First-principles data

According to MACE-MPA-0 (machine-learned potential), SrB2PbO6 (R-3, no. 148) has a volume per atom of 13.1 Å³ per atom.
At the DFT (PBEsol) level, La2CoIn8 (P4/mmm, no. 123) shows a C33 of 117.5 GPa, a C44 of 36.66 GPa, a Poisson's ratio from the Hill-averaged bulk and shear moduli of 0.260, a longitudinal wave velocity of the polycrystalline aggregate of 3.857 km/s, an isotropic aggregate V_S of 2.198 km/s and a Debye temperature derived from elastic moduli of 252.4 K.
At the DFT (PBEsol) level, ordered EuLaSb0.75As0.25 (Amm2, no. 38) shows a D_calc of 7.315 g/cc, an average nearest-neighbour interatomic distance of 3.159 Å, an a of 6.456 Å, a b lattice parameter of 6.450 Å, a unit-cell edge length c of 17.48 Å and a mean radius of the first coordination shell around the europium site of 3.578 Å.
According to rMS-RPBEl, Mn2FeSi (P4/mmm, no. 123) has a calculated E_gap of 0.00 eV.
According to PBEsol+DMFT, CsPdO6Br (P312, no. 149) has a calculated E_gap of 2.61 eV.
At the PET-OMat-S (machine-learned potential) level, manganous sulfide (MnS) (I-4m2, no. 119) (remark: doubtful) shows a K_0 of 56 GPa. Experiment gives MnS (Fm-3m) a bulk modulus of 81 GPa (298 K, isothermal).
According to HSEsol, IrAlO4 (Pmmm, no. 47) (0% unlike-species pairs, Pmmm ordering) has a calculated E_gap of 0.00 eV.
At the DFT (PBEsol) level, Pb2CdS2Se (Imm2) shows a formation energy per atom of -0.53 eV atom⁻¹.
According to PET-OMAD-S (machine-learned potential), Hf3Ta3Si4 (Amm2) (-1% uniaxial strain along [100]) has a volume per atom of 16.3 Å³ per atom.
At the r2SCAN meta-GGA level, B6As5Sb (Cm) (+2% biaxial strain in the (001) plane, other dimensions held) shows an effective mass of electrons of 0.29 mₑ.
At the HSE06 hybrid DFT level, ScAu6Bi (P4/mmm) shows a calculated E_gap of 0.00 eV.
According to DFT-LDA, Ca2BiI (P3m1, no. 156) has a volume per atom of 37.3 Å³ per atom.
At the DFT (PBEsol) level, CdZn6S7 (R3m) shows a hole effective mass (harmonic mean over directions) of 0.556 mₑ.
According to r2SCAN meta-GGA, Sn3ZnS4 (R-3m, no. 166) has a density of states within about 0.2 eV of the Fermi energy of 0.067 states/eV per atom.
At the N12 level, Ti2MnAu2CoAl2 (P-4m2, no. 115) shows a volume per atom of 14.2 Å³ per atom.
At the PBEsol+SOC level, Er2CuO4 (I4/mmm, no. 139) shows a net magnetic moment μ of 0.83 μB per atom.
At the PBE0 level, AlBiO3 (C2/m, no. 12) shows a calculated smallest direct gap of 4.712 eV and a median optical transition energy E_med of 8.612 eV.
At the SevenNet-0 (machine-learned potential) level, Zr3C (P6_322, no. 182) shows a formation energy per atom of -0.49 eV atom⁻¹.
According to PET-OMat-S (machine-learned potential), Cr3Hf4 (I4/mmm) has a C44 of 34.52 GPa, a Poisson's ratio from the Hill-averaged bulk and shear moduli of 0.313, a longitudinal wave velocity of the polycrystalline aggregate of 3.436 km/s, an isotropic aggregate V_S of 1.793 km/s and a Debye temperature derived from elastic moduli of 229.9 K.
At the mBJ level, CuAu-ordered In0.5Ga0.5P (P-4m2, no. 115) ((001) biaxial strain, ε = +1.2%) shows a hole effective mass (harmonic mean over directions) of 0.282 mₑ.
According to DFT (PBEsol), Pd12AuSn3 (P4/mmm, no. 123) has a calculated E_gap of 0.00 eV.
According to r2SCAN meta-GGA, Ba2PtCu (R3m) (-2.25% biaxial strain in the (0001) plane) has an a of 4.396 Å, a unit-cell edge length c of 25.61 Å, a D_calc of 6.200 g/cc, an average nearest-neighbour interatomic distance of 2.905 Å, a smallest first-neighbour distance of platinum of 2.538 Å and a maximum first-shell bond length around platinum of 2.538 Å.
At the HSE06 hybrid DFT level, Pb2CdSn2S5 (R-3m) shows an a of 4.112 Å, a unit-cell edge length c of 50.10 Å, a D_calc of 6.277 g/cc and an average nearest-neighbour interatomic distance of 2.884 Å.
At the r2SCAN meta-GGA level, Ni4AuAl3 (P4/mmm, no. 123) shows a density of states within about 0.2 eV of the Fermi energy of 0.533 states/eV per atom.
At the MS-PBEl level, Mn5W4 (P-3m1, no. 164) shows a density of states within about 0.2 eV of the Fermi energy of 0.797 states/eV per atom, a spin polarization ratio near the Fermi energy of -11.20 % and a maximum local spin moment of 1.440 μ_B.
At the HSEsol level, LuVPO (Pmma, no. 51) ((100) biaxial strain, ε = -1%) shows a volume per atom of 16.4 Å³ per atom.
At the r2SCAN meta-GGA level, UPdGe (P-62m) shows a net magnetic moment μ of 0.98 μB per atom.
At the LC-ωPBE level, Hf2RuNiBi2 (I-42d, no. 122) shows a volume per atom of 20.0 Å³ per atom.
According to r2SCAN meta-GGA, ordered Zr0.5Ti0.5Ir2Cu (P4/mmm, no. 123) ((100) biaxial strain, ε = -1%) has a volume per atom of 14.3 Å³ per atom.
According to DFT (PBEsol), Cr4Zn2CP (P-3m1, no. 164) has a C13 of 132.2 GPa, a C33 of 338.7 GPa, a C44 of 101.0 GPa, a Poisson's ratio from the Hill-averaged bulk and shear moduli of 0.263, a longitudinal wave velocity of the polycrystalline aggregate of 6.746 km/s and an isotropic aggregate V_S of 3.827 km/s.
At the r2SCAN meta-GGA level, ordered BaMgAl0.25Ga0.75 (I4mm, no. 107) (uniaxial strain ε = +1.5% along [110]) shows a volume per atom of 31.1 Å³ per atom.
At the r2SCAN meta-GGA level, Rh5Au (P4/mmm, no. 123) shows a calculated E_gap of 0.00 eV.